Computed values

Q: What does ωB97M-V/SMD//B3LYP-D4 give for the first transition state in the aqueous oxidation of the Ge-Si bond of GeH(OH)2-SiH3 (a cluster model of SiGe) by H2O2 with HF (3 further explicit waters, etchant at 1 mol/L, its parts already together, multistep oxidation; at this point: Si-F forms, Ge-Si breaks and 4 H transfers)?
A: The WBI(Ge–Si_leaving) is 0.84, the central Ge atomic charge (IAO) is 0.88 e and the IAO charge q(Si) of the leaving atom is 0.59 e.

Q: What does rev-vdW-DF2 give for the band of the symmetric C-H stretch of CH2 bonded to Al and C (one mode per cell) at the reacting site after the step O-H* + AlEt3 → O-AlEt2* + C2H6 on hydroxylated (1̄11) surface of monoclinic HfO₂ with 2.3 terminal OH/nm² and 2.3 bridging OH/nm² (in-plane cell area of 1.3 nm²) (remark: the product may have lower forms)?
A: The average interatomic distance in the bonds that stretch is 1.108 angstrom.

Task: estimate the r²SCAN+rVV10//rev-vdW-DF2 result for the reaction Hf(CH3O)(MeCp)2(CH3)(NH2)* → Hf(CH3O)(MeCp)2(CH3)* + NH2* on Hf/N-terminated HfN(100) (remark: this method puts whole depositions too far uphill).
Answer: energy of reaction with all species adsorbed separately -0.53 eV

Q: What does a mean-field microkinetic model on r²SCAN+rVV10//rev-vdW-DF2 (worse than guessing on published processes) give for thermal ALD of MoSi2 on Si-terminated hexagonal MoSi2(10-11) from MoH2Cp2, then SiCl4, then H2 (doses: 10 Pa for 2 s then 100 Pa for 10 s then 100 Pa for 10 s, with 5 s purges) (remark: this model missed its lab check; growth from the precursor alone may be false; the model has no sink for the precursor's carbon, so any that stays limits growth; no growth of MoSi2, with solid C favoured; that may be false, as this functional puts deposition too far uphill)?
A: The net Mo growth per cycle at 200 °C is 0.00 atoms/nm², the net Si growth per cycle at 200 °C is 0.00 atoms/nm², the net Mo growth per cycle at 300 °C is 0.00 atoms/nm² and the net Si growth per cycle at 300 °C is 0.00 atoms/nm².

Task: estimate the DFT-PBEsol result for the band of the Ge-H stretch of GeH3 bonded to Si (the higher in wavenumber of 2 such; one mode per cell) at the reacting site after the step GeH4(g) → GeH3* + H* (at the two atoms of one dimer (bare Si and bare Sn)) on clean Si(001)-(2×1) surface (in-plane cell area of 2.4 nm²) (remark: the product may have lower forms).
Answer: harmonic normal-mode frequency 2074 cm-1

Q: What does HSE06 on r²SCAN+rVV10 geometries give for non-polar orthorhombic (Pbcn) HfO2 with N on 1.56% of the anion sites and F on 1.56% of the anion sites (stress-free, Hf32O62NF cell) (remark: not checked against measurements)?
A: The calculated energy band gap (counting any defect levels) is 5.49 eV.

Task: estimate the r²SCAN ΔSCF result for an O atom (neighbours Ga at 1.85 Å (which has 3 O), Ga at 1.92 Å (5 O), Ga at 1.99 Å (5 O); 3.5 Å from the defect) at an O vacancy holding one H (charge -1; as H on metal; the missing O was bonded to 2 Ga and 2 Zn; nearest metals Ga at 1.8 Å, Zn at 2.1 Å, Zn at 2.1 Å, Ga at 2.4 Å and Ga at 3.3 Å) in amorphous Ga-Zn-O with Ga:Zn = 2:1 (remark: not checked against measurements; a learned potential made the glass; metals trap two of the electrons; includes a lasting rearrangement of the glass; without the cell's charged background, about 0.2 eV higher per unit of positive charge).
Answer: oxygen 1s core-level binding energy minus its mean value in the film without defects -0.80 eV

Q: What does harmonic transition-state theory on rev-vdW-DF2 give for the reaction Al(CH3CH(CH2)CH3)3* → Al(CH3CH(CH2)CH3)2* + CH3CH(CH2)CH3* on Al-terminated RuAl(100) precovered with 2.5 (Cp) per nm² (in-plane cell area 1.61 nm²) (remark: this method missed its lab check on clean surfaces' barriers; may be too fast, as any rise to the separated fragments isn't counted)?
A: The log10(kf/s⁻¹) at 200 °C is 3.4, the log10(kf/s⁻¹) at 300 °C is 4.8, the log10(kf/s⁻¹) at 400 °C is 5.8 and the log10 of the unblocked reaction probability per gas-surface encounter at 300 °C (no blocking by the layer) is -6.9.